Computed values

Within r²SCAN+U+rVV10, CsCoO$_{2}$ (No. 15) is found to have a net magnetic moment μ of 0.00 μB/atom.
CrTh$_{2}$ReN$_{6}$ (No. 225) was studied in r²SCAN, where its net magnetic moment μ equals 0.00 μB/atom.
Ni2P (Fm-3m) was studied in GGA-PBE, where its net magnetic moment μ equals 0.00 μB/atom.
Within GGA-PBE, Nb$_{5}$Ir$_{3}$ (No. 193) is found to have a net magnetic moment μ of 0.00 μB/atom.
silylpotassium (KSiH$_{3}$) (No. 62) was studied in r²SCAN+rVV10, where its net magnetic moment μ equals 0.00 μB/atom.
LiBi$_{2}$FeS$_{5}$ (No. 10) was studied in r²SCAN, where its net magnetic moment μ equals 0.00 μB/atom.
Pa$_{2}$VO$_{6}$ (No. 136) was studied in r²SCAN+rVV10 (remark: the magnetic order is undecided), where its net magnetic moment μ equals 0.00 μB/atom.
Within GGA-PBE, Mg$_{2}$Hf$_{8}$Re$_{3}$Rh$_{7}$ (No. 160) is found to have a net magnetic moment μ of 0.00 μB/atom.
MoNiP$_{2}$ (No. 194) was studied in GGA-PBE, where its net magnetic moment μ equals 0.00 μB/atom.
Within GGA-PBEsol, W$_{8}$Os$_{2}$C$_{7}$ (No. 166) is found to have a net magnetic moment μ of 0.00 μB/atom.
Within r²SCAN+rVV10, Th$_{3}$Pt$_{2}$Cl$_{2}$ (No. 164) is found to have a net magnetic moment μ of 0.00 μB/atom.
Within r²SCAN+U, LiV2O4 (Imma) is found to have a net magnetic moment μ of 0.43 μB/atom.
FeVO$_{3}$(OH) (No. 9) was studied in HSE, where its net magnetic moment μ equals 0.00 μB/atom.
Within GGA-PBEsol, NaBa$_{2}$RhO$_{6}$ (No. 225) is found to have a net magnetic moment μ of 0.00 μB/atom.
Within GGA-PBE, RbCd(NO$_{2}$)$_{3}$ (No. 146) is found to have a net magnetic moment μ of 0.00 μB/atom.
Within r²SCAN+rVV10, Cd$_{3}$MnTe$_{4}$ (No. 25) is found to have a net magnetic moment μ of 0.00 μB/atom.
KSi2O2F5 (C2) was studied in GGA-PBE, where its net magnetic moment μ equals 0.00 μB/atom.
disulfur dinitride (S$_{2}$N$_{2}$) (No. 14) was studied in rev-vdW-DF2, where its net magnetic moment μ equals 0.00 μB/atom.
Within r²SCAN, La$_{3}$NSe$_{3}$ (No. 62) is found to have a net magnetic moment μ of 0.00 μB/atom.
Ta$_{5}$RuB$_{4}$ (No. 83) was studied in GGA-PBE, where its net magnetic moment μ equals 0.00 μB/atom.
Within r²SCAN+rVV10, Ag$_{2}$Au$_{4}$S$_{3}$ (No. 34) is found to have a net magnetic moment μ of 0.00 μB/atom.
GdFe$_{3}$B$_{2}$ (No. 191) was studied in r²SCAN, where its net magnetic moment μ equals 0.35 μB/atom.
Li$_{2}$TaNbSe$_{4}$ (No. 187) was studied in r²SCAN+rVV10, where its net magnetic moment μ equals 0.00 μB/atom.
KInSn2 (C2221) was studied in r²SCAN, where its net magnetic moment μ equals 0.00 μB/atom.
octalithium stannate (Li$_{8}$SnO$_{6}$) (No. 148) was studied in r²SCAN, where its net magnetic moment μ equals 0.00 μB/atom.
LaPS (No. 44) was studied in GGA-PBE, where its net magnetic moment μ equals 0.00 μB/atom.
Ba$_{2}$LuAlO$_{5}$ (No. 194) was studied in HSE, where its net magnetic moment μ equals 0.00 μB/atom.
Rb$_{2}$Ac$_{3}$AsS$_{4}$ (No. 166) was studied in r²SCAN+rVV10, where its net magnetic moment μ equals 0.00 μB/atom.
Within GGA-PBE, mercury indium selenide (HgIn$_{2}$Se$_{4}$) (No. 82) is found to have a net magnetic moment μ of 0.00 μB/atom.
PbTiB2O6 (Pmn21) was studied in GGA-PBE, where its net magnetic moment μ equals 0.00 μB/atom.
LaGeO2N (P212121, #19) was studied in GGA-PBE, where its net magnetic moment μ equals 0.00 μB/atom.
Within r²SCAN, Rb$_{2}$Fe$_{2}$O$_{3}$Se (No. 155) is found to have a net magnetic moment μ of 0.00 μB/atom.